First-principles data

PBE0-D3(BJ) on r²SCAN+rVV10 geometries run on hydrogenated amorphous silicon carbonitride (SiCN:H) with 39% H (modelled as Si36N22C28H54), reaction Si-C + H2O → Si-OH + H-C of one molecule with one Si-C bond, at one 1.89 Å bond picked for a low product, with the attacked Si bonded to 1 H, 1 N and 2 C, and the leaving C to 1 H and 3 Si at angles of 90°, 110° and 146° to the bond (remark: the glass is a bond-switching model) finished: theoretical gamma-point energy gap of the simulation cell before exposure to the molecule = 5.49 eV, theoretical Γ-point band gap of the supercell in the pre-reaction complex = 5.42 eV, theoretical band gap E_g at Γ for the transition structure = 5.59 eV, theoretical band gap E_g of the simulation cell (Γ point, product) = 5.41 eV
ωB97M-V/SMD//B3LYP-D4 run on aqueous In–N cleavage intermediate of In(OH)F(H2O)-NHIn(OH)2(H2O) (cluster model for InN) with HF as the attacking reagent, 3 further explicit waters, etchant at 1 mol/L, a path on which the metal first binds the new group; at this point: with the bond whole and a new group other than water on the metal finished: Wiberg bond index of the In–N bond to the leaving group = 0.44, q_IAO(central In) = 1.60 e, IAO partial charge of the leaving nitrogen atom = -1.01 e
transition-state theory on ωB97M-V//r²SCAN+rVV10 run on amorphous Si3N4 with surface densities of 4.3 NH2 and 4.3 NH per nm², trimethoxy(propyl)silane adsorbed, 1.16 nm² supercell, gas pressure 10 Pa (remark: not checked against measurements; one patch of a glass that a learned potential made; the slab has a lower form) finished: log₁₀ of the equilibrium fractional surface coverage of the undissociated molecule at 250 °C, reactions excluded = -6.7
r²SCAN+rVV10 run on one Ru atom on suspended single-layer 1H-MoSe2 with two vertically aligned Se vacancies, one per face (remark: this method missed its lab check) finished: E_b at the lowest-energy site, relative to the free atom (positive = bound) = 4.70 eV, ΔE_TS for atom permeation, referenced to the gas-phase atom = -3.35 eV, most favourable site energy per Ru atom relative to bulk Ru = 1.97 eV, saddle-point energy for Ru permeation through the sheet, relative to bulk Ru = 3.32 eV, most favorable site energy, adatom on the perfect sheet as reference = -2.23 eV, relative energy of the pass-through transition state (zero: adatom on pristine sheet) = -0.88 eV
GGA-PBEsol run on rhodium aluminide (RhAl) [No. 221], Ti_Rh center (remark: it's magnetic in only some functionals) finished: local magnetic moment of the Ti defect atom, positive when parallel to the cell's total moment = 0.82 μ_B
r2SCAN meta-GGA run on titanium disilicide (TiSi2) [No. 63], W_Ti center finished: relaxation volume in a 216-site supercell = -1.5 Å^3, shortest defect–Si distance = 2.59 Å, Δr(W), displacement of the defect atom from the site centre = 0.07 Å, Bader charge on the W point-defect atom = 0.27 e
r²SCAN+rVV10 run on hydroxylated α-Al2O3(0001), with 15.3 bridging OH per nm², band of the O-H stretch of weakly hydrogen-bonded OH bonded to two Al (2 modes per cell) at the reacting site after the step O-H* + SiMe3(NMe2) → O-SiMe3* + HNMe2, 1.4 nm² cell (remark: such values missed their lab check in r2SCAN+rVV10; the product may have lower forms) finished: harmonic vibrational frequency (intensity-weighted average) = 3863 cm^-1, harmonic wavenumber after deuteration (H → D) = 2811 cm^-1
r²SCAN+rVV10 run on clean Co(0001) surface, reaction [C4H9S]* + Ru(EtCp)2 → EtCp* + [C4H9S]Ru(EtCp) (Ru(EtCp)2 = bis(ethylcyclopentadienyl)ruthenium) at a full inhibitor layer of butanethiol (bound by BuSH → C4H9S* + ½ H2; 6.1 per nm²), surface cell area 1.47 nm² (remark: not checked against measurements; a structure isn't fully relaxed; a surface atom is drawn up, over an unknown barrier; an inhibitor lifts off the surface, over an unknown barrier; from a constrained structure, not a true saddle) finished: transition-state level, with the zero of energy at the separated reactants = 6.52 eV, activation barrier from the adsorbed state = 7.02 eV
r2SCAN meta-GGA run on amorphous InGaZnO4 with a low mass density of 5.53 g cm⁻³, O atom (bonded to 2 Ga and 1 Zn; 3.46 Å from the defect) at interstitial H (charge +1; as a hydroxyl; nearest metals Zn at 2.4 Å, Ga at 2.6 Å, Ga at 2.6 Å, In at 3.1 Å and Zn at 3.2 Å) (remark: such values missed their lab check; a learned potential made the glass) finished: ¹⁷O C_Q = -5.24 MHz, EFG tensor asymmetry = 0.46
r²SCAN molecular dynamics run on H-covered Si(110) with one H adsorbed on each first-layer Si atom, recoil ejection of H from the surface, 1.25 nm² slab at 0 K, outermost H with 1 bond to substrate Si, launched at 3.803 eV along the outward normal, single run finished: local magnetic moment in the atomic spheres of the H at 2.09 fs = 0.00 μ_B, local magnetic moment in the atomic spheres of the H at 4.69 fs = 0.00 μ_B, local magnetic moment in the atomic spheres of the H at 8.37 fs = 0.30 μ_B, local magnetic moment in the atomic spheres of the H at 13.33 fs = 0.35 μ_B
PBEsol ΔSCF on r²SCAN+rVV10 geometries run on clean TiN(100) surface, O atom (bonded to Ru, and to Ti of the surface; one of 4 alike) of intact adsorbed RuO4, coverage 0.86 × 10¹⁴ cm⁻² (remark: its lab check passed, but had no case like this; partly dissociated, with a bond stretched by over 18%) finished: O 1s core-level binding energy relative to E_F (calibrated against one experimental peak) = 529.54 eV
DFT-LDA run on Ba2ZrO4 in the Ruddlesden-Popper structure, (001) film, +2% epitaxial strain, P42/ncm structure (remark: not checked against measurements) finished: total-energy difference (strained minus stress-free cell) = 61.2 meV per formula unit, avg. in-plane stress (tensile +, compressive −) = 4.1 GPa
transition-state theory on ωB97M-V//r²SCAN+rVV10 run on a-SiO2 slab with 4.1 surface OH per nm², reaction [C4H12NSi]* + Mo(PhEt)2 → [C4H12NSi]Mo(PhEt)* + PhEt (Mo(PhEt)2 = bis(ethylbenzene)molybdenum) at a full inhibitor layer of bis(dimethylamino)dimethylsilane (bound by SiMe2(NMe2)2 + H* → SiC4H12N* + C2H7N; 2.1 per nm²), 1.45 nm² supercell, gas pressure 10 Pa (remark: not checked against measurements; from a constrained structure, not a true saddle; one patch of a glass that a learned potential made; the slab has a lower form; with estimated vibrations) finished: Arrhenius activation energy for reaction from the adsorbed state (250 °C) = 2.20 eV, decadic logarithm of the rate coefficient in s⁻¹ for reaction out of the adsorbed state at 250 °C = -8.4, log10 γ (γ = reaction probability per collision) at 250 °C = -18.4
r2SCAN meta-GGA run on cobalt disilicide (CoSi2) [No. 225], fluorite, under uniaxial compressive stress in the [110] direction (remark: past the first instability in r2SCAN) finished: ΔV/V_0 at a compressive strain of 6% = -1.3 %, ΔV/V_0 at a compressive strain of 8% = -1.6 %, ΔV/V_0 at a compressive strain of 10% = -2.0 %, ΔV/V_0 at a compressive strain of 12% = -2.6 %, ΔV/V_0 at a compressive strain of 12.5% = -2.6 %, ΔV/V_0 at a compressive strain of 13% = -2.7 %
LAK on r²SCAN geometries run on amorphous In-Zn oxide (In:Zn = 1:2), Zn atom (neighbours O at 1.91, 1.92 and 1.95 Å; nearest metal In at 2.84 Å; 1.73 Å from the defect) at an O vacancy (charge +1; the missing O was bonded to 2 In and 1 Zn; nearest metals Zn at 1.7 Å, In at 1.8 Å, In at 2.3 Å, In at 3.3 Å and Zn at 3.6 Å) (remark: a learned potential made the glass; this form is never the stable one in HSE06) finished: s-projected atomic spin population (PAW sphere) = 0.030 electrons, p-projected spin density integrated over the atomic PAW sphere = 0.052 electrons, n_d↑ − n_d↓ in the atom's PAW sphere = 0.010 electrons
harmonic transition-state theory on r²SCAN+rVV10//rev-vdW-DF2 run on the reaction Al(iPr-amd)(CH3)* → Al(CH3)* + iPr-amd* on Al-terminated θ-CuAl2(001), iPr-amd: N,N'-diisopropylacetamidinate (remark: the same calculation in rev-vdW-DF2 missed its lab check on barriers; the saddle has no imaginary mode on a rigid slab) finished: log10 k_fwd (s⁻¹) at 200 °C = 0.1, log10 k_fwd (s⁻¹) at 300 °C = 2.4, log10 k_fwd (s⁻¹) at 400 °C = 3.9, log10 of the reverse rate coefficient in s⁻¹ per surface site at 300 °C, for unit coverages of the reacting species = 2.0
optB88-vdW//rev-vdW-DF2 run on fragmentation of adsorbed Mo(C6H6)2 into Mo(C6H6) and C6H6 adspecies on Si-terminated t-MoSi2(112) (remark: the same calculation in rev-vdW-DF2 missed its lab check; the path may rise further; only an estimate, as no saddle converged) finished: activation energy (E_a) relative to the adsorbed reactant state = 2.06 eV, energy of the activated complex relative to the reactant in the gas phase = 0.89 eV
r²SCAN + a Boltzmann size-effect model run on V2B3 [No. 63], (011)-oriented single crystal, current direction [100], completely diffuse boundary scattering at the surfaces (remark: not checked against measurements; its bulk resistivity comes from a calculation that missed its lab check) finished: ρ_film (5 nm, 295 K) = 26.7 μΩ·cm, ρ_film (10 nm, 295 K) = 19.8 μΩ·cm, ρ_film (20 nm, 295 K) = 16.1 μΩ·cm
HSE06 hybrid DFT run on diamond-cubic Ge [Fd-3m], interstitial Ge, at the measured lattice, charge +1, spin 1/2, about Cs symmetry, nucleus: Ge with 4 Ge at 2.41 to 2.44 Å, 7.33 Å from the atom with the most spin (remark: this charge is never the stable one) finished: Voronoi atomic spin population ρ = 0.028 electrons, s-projected spin magnetization within the atom's PAW sphere = 0.003 electrons, p-projected spin magnetization within the atom's PAW sphere = 0.014 electrons, atomic d spin population ρ_d (PAW sphere) = 0.001 electrons
RPBE//rev-vdW-DF2 run on the reaction Mo(NH)Br2* → MoBr2* + NH* on Mo/N-terminated β-Mo2N(001) (remark: the saddle has no imaginary mode on a rigid slab) finished: activation energy (E_a) relative to the adsorbed reactant state = 0.82 eV
transition-state theory on rev-vdW-DF2//r²SCAN+rVV10 run on clean W(110) surface, reaction SiH3(NSi2H6) → SiH2(NSi2H6)* + H* at a full inhibitor layer of aniline (bound by aniline → C6H6N* + ½ H2; 2.0 per nm²), 1.48 nm² supercell, gas pressure 10 Pa (remark: not checked against measurements; from a constrained structure, not a true saddle; other bonds change too; with estimated vibrations) finished: log10 of the net rate per site in s⁻¹ at 150 °C, for this reaction in the absence of competing ones = 4.4, log10 of the net rate per site in s⁻¹ at 250 °C, for this reaction in the absence of competing ones = 4.3, log10 of the net rate per site in s⁻¹ at 350 °C, for this reaction in the absence of competing ones = 4.3
TASK run on hydrogen interstitial near the interface between orthorhombic Hf0.5Zr0.5O2(100) and amorphous Al2O3, host a-Al2O3, depth from interface 2: 2.5 Å, bonded neighbors: 1 O at q = +1, 2 Al at q = -1 (remark: one site in one model; shallow levels aren't counted) finished: stable charge state with the Fermi level at the VBM of orthorhombic Hf0.5Zr0.5O2 = 1 e, stable charge state with the Fermi level at the CBM of orthorhombic Hf0.5Zr0.5O2 = -1 e
r²SCAN+rVV10 run on m-HfO2(-111), clean before modification, with 6.9 O nm⁻² converted to 2 F each, 1.31 nm² supercell finished: avg. Bader partial charge prior to modification, surface Hf binding 2 added F = 2.69 e, final-state mean Bader charge of surface hafnium bonded to 2 added F = 2.76 e, d_bb(Hf–O), mean over intact back bonds, before modification, surface Hf bonded to 2 added F = 2.139 Å, mean interatomic distance along intact Hf–O back bonds in the modified surface, for surface Hf binding 2 added F = 2.129 Å
HSE06 hybrid DFT run on Ta3Ru5B2 [P4/mbm], r2SCAN structure finished: specific Sharvin conductance, (001) plane = 0.346 ×10¹⁵ S/m², specific Sharvin conductance, (100) plane = 0.0491 ×10¹⁵ S/m², specific Sharvin conductance, (110) plane = 0.0541 ×10¹⁵ S/m², specific Sharvin conductance, (101) plane = 0.330 ×10¹⁵ S/m², specific Sharvin conductance, (111) plane = 0.316 ×10¹⁵ S/m²
DD-PBE0 run on two H at a single O vacancy site in amorphous In Ga Zn oxide with In, Ga and Zn in the atomic ratio 3:1:1, 8 sites able to capture electrons sampled, E_F − E_CBM = 0 (remark: a learned potential made the glass; not checked against measurements) finished: fraction of sites for which q = +2 is the stable charge state = 100 %
HSE06 (partly with r²SCAN force constants) + T-matrix and Boltzmann transport run on 4H-silicon carbide [No. 186], N_C center, 4H, hex. C site, net charge +1, 1E+20 defects/cc, excl. free-carrier scattering (remark: the same calculation in r2SCAN missed its lab check on dopants that give free carriers; the defect's scattering is probably a little low) finished: 300 K lattice thermal conductivity k_⊥c = 487 W m-1 K-1, κ_L ∥ c at room temperature = 392 W m-1 K-1
a collision-limit estimate on ωB97M-V//PBE0-D3(BJ) with Lindemann falloff run on the gas-phase reaction C2H2 → CHC + H (remark: not checked against measurements) finished: upper-limit log10 k (k in s⁻¹) at 300 °C with 100 Pa of N2 as bath gas = -38.5
r²SCAN+rVV10 run on wurtzite AlN with Ca on 8.33% of the cation sites and Sn on 8.33% of the cation sites, stress-free, one quasi-random Al40Ca4Sn4N48 cell, single domain (remark: not checked against measurements) finished: stiffness matrix element C11 = 339 GPa, stiffness matrix element C12 = 131 GPa, stiffness matrix element C13 = 110 GPa, stiffness matrix element C33 = 316 GPa, stiffness matrix element C44 = 99 GPa
r2SCAN meta-GGA run on Σ9 (221)[1-10] symmetric tilt grain boundary in bcc Fe (remark: not checked against measurements) finished: work of cohesion of the perfect crystal across the grain-boundary planes = 5.30 J/m²
transition-state theory on HSE06-D3(BJ)//r²SCAN+rVV10 run on Cu2O(100) with a bridging OH density of 5.6 nm⁻², as a model of the native oxide on Cu, reaction O-H* + butanal → O-(butanal·H)*, 1.43 nm² supercell, gas pressure 10 Pa (remark: r2SCAN+rVV10 missed its lab check on sticking probabilities; the product can fall back, so it assumes a further step that takes 1 s) finished: log10 of the net rate per site in s⁻¹ at 150 °C, for this reaction in the absence of competing ones = -9.5, log10 of the net rate per site in s⁻¹ at 250 °C, for this reaction in the absence of competing ones = -7.9, log10 of the net rate per site in s⁻¹ at 350 °C, for this reaction in the absence of competing ones = -7.0, log10 of the net rate per site in s⁻¹ at 450 °C, for this reaction in the absence of competing ones = -7.7
ωB97M-V//ωB97X-D3(BJ) run on gaseous Mo(iPrCp)H2⁻, quintet, anion of: dihydrido(isopropylcyclopentadienyl)molybdenum (remark: the singlet is spin-contaminated, so the true gap may differ much; a ground state's spin is unsure) finished: E(singlet) − E(quintet) = 0.30 eV
r2SCAN meta-GGA run on wurtzite Al0.67Sc0.33N with Ga on 8.33% of the cation sites, (0001) film at -3% biaxial strain, one quasi-random Al28Sc16Ga4N48 cell (remark: the same calculation in r2SCAN+rVV10 missed its lab check) finished: in-plane optical dielectric constant (perpendicular to c) = 5.02, electronic contribution-only relative permittivity ε_∞,33, 3 ∥ c = 5.22